Calculated properties

At the DFT (r2SCAN) level, the (102)[010] symmetric tilt grain boundary in C11b MoSi2 (remark: not checked against measurements; a lower structure may exist) shows a grain boundary energy of 2.026 J/m² and an excess volume per area of 0.41 Å.
According to a mean-field microkinetic model on rev-vdW-DF2 (worse than guessing on published processes), plasma-free ALD of Ru metal on Ru(0001) with the ethyl complex CpRu(CO)2(C2H5) and O₃ (doses: 10 Pa for 2 s then 100 Pa for 10 s, with 5 s purges) (remark: this model missed its lab check; the model has no sink for the precursor's carbon, so any that stays limits growth; self-limited growth) has a net Ru growth per cycle (300 °C) of 2.8 atoms/nm² and a net Ru growth per cycle (400 °C) of 3.0 atoms/nm².
At the DFT (r2SCAN) level, O_i in amorphous InGaZnO₄ (at a site where it rests at charge 0 as a peroxide ion, with O bonded to Ga at 1.95 Å, In at 2.29 Å, and O bonded to Ga at 1.90 Å, Zn at 1.97 Å) (remark: a learned potential made the glass; not checked against measurements, and a related check on crystals missed; a single hole may be bound too weakly; one site in one model) shows a transition level below conduction band (0/-1) of 0.32 eV, a transition level below conduction band (-1/-2) of 0.96 eV, a transition level above valence band (0/-1) of 1.07 eV and a transition level above valence band (-1/-2) of 0.43 eV.
At the PBE0-D3(BJ)//ωB97X-D3(BJ) level, the gas-phase dissociative electron attachment e⁻ + CH3CHFCH3 → CH3CFCH3⁻ + H (parent molecule: 2-fluoropropane) (remark: not checked against measurements) shows a thermochemical threshold energy at 0 K of 3.97 eV.
According to r²SCAN + Boltzmann transport with a constant mean free path, anyuiite (Pb₂Au) (r2SCAN structure) (remark: this method missed its lab check; the bands' parts of the mean Hall coefficient nearly cancel, so unequal scattering could change even its sign) has an ordinary weak-field Hall coefficient at 295 K (negative if electron-like) (field along a) of -2.07 ×10⁻¹⁰ m³/C, an ordinary weak-field Hall coefficient at 295 K (negative if electron-like) (field along c) of 1.36 ×10⁻¹⁰ m³/C and an ordinary weak-field Hall coefficient at 295 K (negative if electron-like) (averaged over directions) of -0.923 ×10⁻¹⁰ m³/C.
At the PBE0-D3(BJ) level, the gas-phase reaction AsH2(NEt2) → AsH2 + NEt2 (remark: not checked against measurements) shows a bond dissociation enthalpy at 298 K of 208.4 kJ/mol and a reaction entropy at 298 K and 1 bar of 174 J/(mol K).
At the rev-vdW-DF2 level, Zr on W's site beside an adatom of H in free-standing monolayer 2H-WSe2 shows a most stable charge with Fermi level in mid gap of -1 e.
According to HSE06 (partly with r²SCAN force constants) + T-matrix and Boltzmann transport, B on P's site in zinc-blende AlP in F-43m (charge -2, no free-carrier scattering, 1e20 defects/cm³) (remark: the same calculation in r2SCAN missed its lab check on dopants that give free carriers) has a mean phonon-defect scattering rate from the mass change alone (1 THz) of 0.018 ns⁻¹, a mean phonon-defect scattering rate from the mass change alone (1.5 THz) of 0.095 ns⁻¹, a mean phonon-defect scattering rate from the mass change alone (2 THz) of 0.32 ns⁻¹, a mean phonon-defect scattering rate from the mass change alone (3 THz) of 2.0 ns⁻¹, a mean phonon-defect scattering rate from the mass change alone (4 THz) of 9.3 ns⁻¹ and a mean phonon-defect scattering rate from the mass change alone (6 THz) of 29 ns⁻¹.
At the r²SCAN+rVV10 level, the reaction Si-H* + TaCl5 → Si-TaCl4* + HCl (ligand exchange on a hydrogen-ended surface) on Si(100)-(2×1):H (one H per dimer atom) (1.18 nm² cell) shows a zero-point correction to the activation barrier (from the adsorbed state) of -0.06 eV, a zero-point correction to the transition-state energy (relative to the separated reactants) of -0.05 eV, a zero-point correction to the adsorption energy before reaction of 0.01 eV and a zero-point correction to the reaction energy (from the separated reactants to the separated products) of -0.04 eV.
According to HSE06 ΔSCF on r²SCAN geometries, aluminum replacing lanthanum in hexagonal lanthana in P3̄m1, #164 (charge 0, atom: O with 5 La at 2.40 to 2.84 Å, 3.6 Å from the defect) (remark: such values missed their lab check) has a core-level O 1s binding-energy shift (relative to the same site in the perfect crystal) of -0.28 eV and a core-level O 1s binding-energy shift (relative to the mean over O's sites in the perfect crystal) of -0.55 eV.
According to HSE06 on r²SCAN geometries, an O atom (bonded to 1 In and 3 Zn; 3.95 Å from the defect) at an O vacancy (charge 0; the missing O was bonded to 2 In and 2 Zn; nearest metals In at 2.0 Å, Zn at 2.0 Å, Zn at 2.1 Å, In at 2.4 Å and Zn at 3.4 Å) in indium zinc oxide (amorphous, 1 In per 2 Zn) (remark: such values missed their lab check; a learned potential made the glass; it may ionize in a larger cell) has a quadrupole coupling C_Q of ¹⁷O of 1.30 MHz.
According to ωB97M-V//r²SCAN+rVV10, PH3 adsorbed on Si0.5Ge0.5(100)-(2×1), with one H on each dimer atom (1.22 nm² cell) (remark: not checked against measurements; one random arrangement of the alloy) has a molecular adsorption energy (negative if bound) of -0.30 eV.
At the BEEF-vdW on rescaled rev-vdW-DF2 geometries level, F in place of one Pt atom 2.3 Å below the Pt(111) surface (remark: the same calculation in rev-vdW-DF2 missed its lab check on pure metals) shows a substitution energy (F taken from gaseous HF minus ½ H2, Pt returned to solid Pt) of 2.76 eV and a segregation energy (from the like site 4.6 Å deep, negative if this site is favored) of -0.14 eV.
At the DFT (r2SCAN) level, N_O in amorphous In-Ga-Zn-O (In:Ga:Zn = 3:1:1) (mean over sites, Fermi level at the conduction band minimum, against ½N2 and ½O2) (remark: a learned potential made the glass; not checked against measurements, and a related check on crystals missed; a single hole may be bound too weakly) shows a formation energy (charge 0) of 4.59 eV.
At the transition-state theory on RPBE//r²SCAN+rVV10 level, the etch step (*O)SiF3 + CF4(g) → *OCF3 + SiF4(g) (CF4 breaking the last Si-O back bond; once the site has reacted with 2 HF) on F-terminated α-cristobalite SiO₂(101) (4.9 F nm⁻²) (1.63 nm² cell) (remark: r2SCAN+rVV10 missed its lab check on barriers) shows a log10 of the rate of crossing the barrier in s⁻¹ (from the gas at 1 Torr, per free site, 25 °C) of -74.8, a log10 of the rate of crossing the barrier in s⁻¹ (from the gas at 1 Torr, per free site, 250 °C) of -42.2 and a log10 of the rate of crossing the barrier in s⁻¹ (from the gas at 1 Torr, per free site, 600 °C) of -24.6.
At the DFT (r2SCAN) level, a Zn atom (bonded to 3 O and 1 H; to 4 O without the defect; 1.73 Å from the defect) at an O vacancy holding one H (charge -1; as H on metal; the missing O was bonded to 3 In and 1 Zn; nearest metals In at 1.7 Å, Zn at 2.0 Å, Zn at 2.2 Å, Zn at 2.7 Å and Zn at 3.0 Å) in indium zinc oxide (amorphous, 1 In per 3 Zn) (remark: not checked against measurements; a learned potential made the glass; it may ionize in a larger cell; metals trap two of the electrons, and in HSE06 such forms are almost never as stable as charge +1; without the cell's charged background, about 0.2 eV higher per unit of positive charge; with the core hole its sign may differ) shows an initial-state Zn 1s binding-energy shift (relative to its element's mean in the defect-free film) of 0.75 eV and an initial-state Zn 1s binding-energy shift (relative to the same atom without the defect) of 0.59 eV.
According to a collision-limit estimate on ωB97M(2)//PBE0-D3(BJ), the gas-phase reaction SnFCl3 → SnCl3 + F (remark: not checked against measurements) has a log10 of an upper bound on the high-pressure rate constant in s⁻¹ (200 °C) of -32.9, a log10 of an upper bound on the high-pressure rate constant in s⁻¹ (300 °C) of -24.2 and a log10 of an upper bound on the high-pressure rate constant in s⁻¹ (400 °C) of -18.1.
At the ωB97M-V/SMD//B3LYP-D4 level, the second transition state in the aqueous oxidation of the Si-Si bond of Si(SiH3)(SnH3)(OH)-SiH3 (a cluster model of SiGeSn) by HO2⁻ (3 further explicit waters, etchant at 1 mol/L, multistep oxidation; at this point: Si-O forms, Si-Si breaks, O-O breaks and 3 H transfers) shows a Si-Si Wiberg bond order (bond to the leaving group) of 0.70, an intrinsic atomic orbital charge on the central Si of 0.43 e, an intrinsic atomic orbital charge on the leaving Si of 0.64 e and a Si-O Wiberg bond order (forming bond) of 0.16.
At the r²SCAN+rVV10 level, tetragonal (P42/nmc) HfO₂:Y with Y at a cation-site fraction of 6.25% and compensating V_O at an O-site fraction of 1.56% (clamped to the polar phase's (111) plane at +3% biaxial strain, in its own lowest orientation, one quasi-random Hf30Y2O63 cell) (remark: not checked against measurements; the tetragonal cell is distorted, and is tetragonal only on average) shows a shortest edge of the pseudocubic cell of 5.115 Å, a middle edge of the pseudocubic cell of 5.119 Å and a longest edge of the pseudocubic cell of 5.230 Å.
According to DFT (r2SCAN), O at an interstitial site in amorphous In-Ga oxide (In:Ga = 3:1 at. ratio) (charge 0, as a peroxide ion, with O bonded to Ga at 2.03 Å, Ga at 2.03 Å, In at 2.22 Å, and O bonded to In at 2.25 Å, In at 2.29 Å) (remark: a learned potential made the glass) has a O-O bond length of 1.456 Å, a highest harmonic wavenumber of the defect's atoms, with the host held of 937 cm-1 and a mean Bader charge of that O of -0.72 e.
At the LC-ωPBE-D3(BJ)/SMD//B3LYP-D4 level, the aqueous cleavage of the Ge-Ge bond of Ge(GeH3)(OH)2-GeH3 (a cluster model of germanium) by water (helped by ethylenediamine) (3 further explicit waters, etchant at 1 mol/L, associative path) (remark: this method missed its lab check; the change with temperature is unreliable; ωB97M-V's barriers for Ge and SiGe are far above those from measured etch rates) shows a log10 of the Eyring rate per bond in s⁻¹ (80 °C, 1 mol/L of etchant) of -2.9.
According to DFT-PBEsol, wurtzite Al₀.₆₇Sc₀.₃₃N containing 2.08 at.% gadolinium relative to total cations (stress-free, one quasi-random Al31Sc16GdN48 cell, single domain) (remark: the same calculation in r2SCAN+rVV10 missed its lab check) has a piezoelectric constant d33 of 31.0 pm/V, a piezoelectric constant d31 of -11.1 pm/V, a piezoelectric constant d15 of -2.8 pm/V and a piezoelectric constant d33,f of a clamped film (along c) of 14.87 pm/V.
According to TASK on r²SCAN+rVV10 geometries, phosphorus-doped 2H-MoSe₂ (P63/mmc) at a doping concentration of 2.0×10²¹ cm⁻³ (6.25% of Se sites) (bulk layered crystal, periodic array of neutral dopants, at the undoped r2SCAN+rVV10 lattice, no spin-orbit coupling) (remark: not checked against measurements; its carriers are neither clearly free nor bound) has an energy of the conduction valley at 0.25 of the way from K to H relative to the band edge (undoped host) of 0.032 eV, a change on doping in the energy of the conduction valley at 0.25 of the way from K to H relative to the band edge of -0.047 eV and a depth of the valence valley at K below the valence band edge (undoped host) of 0.330 eV.
At the r²SCAN+rVV10 level, fluorine adatom on the clean InAs (110) surface (coverage 0.64 per nm²) (remark: a self-trapped state could be lower; the gap nearly closes, so it's sensitive to the cell and method) shows a shortest bond from adsorbate F to surface In of 2.17 Å.